Calculated properties

| crystal | case | method | remark | result |
|---|---|---|---|---|
| W interstitial in a-Si3N4 | mean over cells' lowest sites | HSE06 on r2SCAN geometries | not checked against measurements; a learned potential made the glass; the guest binds to a flaw of the glass in some cells | trap level Et − Ev (+4/+3) 0.85 eV; trap level Et − Ev (+3/+2) 1.02 eV; trap level Et − Ev (+2/0) 1.91 eV |
| non-crystalline Ga2O3 | reaction Ga-O + HF → Ga-F + H-O of one molecule with one Ga-O bond, at one 1.84 Å bond picked as typical, with the attacked Ga bonded to 5 O, and the leaving O to 3 Ga at angles of 99° and 129° to the bond | r2SCAN+rVV10 | a learned potential made the glass; other bonds change too; the attacked bond doesn't fully break | ΔE_ZPE at the TS (vs. free gas + empty glass) 0.05 eV; ZPVE contribution to the reaction energy ΔEr (w.r.t. the gas-phase reactant and guest-free glass) 0.11 eV |
| vacancy-compensated Zn-doped Hf0.5Zr0.5O2 (monoclinic, P21/c) with 3.12% Zn on cation sites and 1.56% vacancies on O sites | clamped to the polar phase's (111) plane at +2% biaxial strain, in its own lowest orientation, one quasi-random Zr16Hf15ZnO63 cell | DFT-LDA | not checked against measurements | shortest lattice parameter of the pseudocubic cell 4.912 Å; intermediate edge length of the pseudocubic cell 5.056 Å; longest edge of the pseudocubic cell 5.277 Å |
| gaseous CrCp(NH2) | name: amido(cyclopentadienyl)chromium | binary-encounter-Bethe (BEB) theory on Hartree-Fock orbitals with an ωB97M-V threshold | not checked against measurements | total EI cross section (50 eV) 15.7 Å²; total EI cross section (70 eV) 16.7 Å²; total EI cross section (100 eV) 16.4 Å²; total EI cross section (200 eV) 13.3 Å²; total EI cross section (500 eV) 7.99 Å²; total EI cross section (1000 eV) 4.90 Å² |
| gaseous Mg(NHMe)(NEtMe)⁻ | doublet, anion of: (ethylmethylamido)(methylamido)magnesium | ωB97X-D3(BJ) | - | Hirshfeld partial charge on magnesium 0.10 e; Hirshfeld group charge of NHMe -0.52 e; net Hirshfeld charge on the ethylmethylamide ligand -0.58 e; net Hirshfeld spin population at the Mg site 0.79; methylamido ligand spin population (Hirshfeld) 0.10; spin population on the NMeEt fragment from Hirshfeld analysis 0.11 |
| aqueous cleavage of the Si-Ge bond of Si(OH)2-Ge on an edge of a ten-atom cage cut from silicon and capped with H, as on a (100) face, with Si elsewhere (a cluster model of SiGe) by HF2⁻ | 3 further explicit waters, etchant at 1 mol/L, associative path | r2SCAN-D4/SMD//B3LYP-D4 | this method missed its lab check | Gibbs free energy of the reactant complex relative to the separated reactants at 25 °C 4.6 kJ/mol; Gibbs energy of activation Δ‡G for TS1 measured from the isolated reactants (formation of the Si-F bond, 25 °C) 33.6 kJ/mol; ΔG of the first intermediate (adduct) vs. separated reactants at 25 °C 11.7 kJ/mol; relative free energy of TS2 at 25 °C (Si-Ge cleavage, separated reactants taken as zero) 17.5 kJ/mol; free energy of intermediate 2, with the bond cleaved and a new group on the centre, relative to the isolated reactants at 25 °C -6.6 kJ/mol; Gibbs free energy of TS3 (H transfer) relative to the separated reactants at 25 °C -1.3 kJ/mol |
| tetragonal P42/nmc ZrO2 with Nd substituting 6.25% of the cation sites and charge-compensating vacancies on 1.56% of the O sites | clamped to the polar phase's (111) plane at +2% biaxial strain, in its own lowest orientation, one quasi-random Zr30Nd2O63 cell | r2SCAN+rVV10 | this method missed its lab check; the tetragonal cell is distorted, and is tetragonal only on average; linear only in small fields | average low-frequency dielectric constant at constant strain 58.2; static relative permittivity perpendicular to the film plane, strain held fixed, 4-fold axis inclined about 55° to the normal 36.8; ε_min^S (static, smallest principal value) 20.9; intermediate principal static dielectric constant at constant strain 35.7; maximum principal static dielectric constant, strain-clamped 117.9 |
| gaseous ZrMe2 | name: dimethylzirconium | binary-encounter-Bethe (BEB) theory on G0W0 levels//ωB97X-D3(BJ) | not checked against measurements; a ground state's spin is unsure | electron collisional ionisation rate coefficient in a Maxwellian plasma with kT_e = 2 eV 1.9e-15 m³/s; electron collisional ionisation rate coefficient in a Maxwellian plasma with kT_e = 3 eV 8.6e-15 m³/s; electron collisional ionisation rate coefficient in a Maxwellian plasma with kT_e = 5 eV 3.5e-14 m³/s; electron collisional ionisation rate coefficient in a Maxwellian plasma with kT_e = 10 eV 1.3e-13 m³/s |